DFT results

## hcp Al in P63/mmc, Hg substituting for Al, 1 in 48
HSE06 results
mean density of states in a window of roughly ±0.4 eV centred on E$_F$: 0.387 states/eV per atom

## hexagonal palladium monotelluride
vdW-DF-C09 results
mean density of states in a window of roughly ±0.4 eV centred on E$_F$: 0.504 states/eV per atom

## UNi4Zn in F-43m, neutral U-on-Zn antisite, 24-atom cell
HSEsol results
mean density of states in a window of roughly ±0.4 eV centred on E$_F$: 0.467 states/eV per atom
spin polarization around the Fermi energy: -5.01 %
net spin magnetisation per cell: 13.31 Bohr magnetons
maximum site-projected spin moment: 1.513 Bohr magnetons

## orthorhombic Ba$_2$Sb$_2$O$_7$ in No. 63
r²SCAN results
mean density of states in a window of roughly ±0.4 eV centred on E$_F$: 0.279 states/eV per atom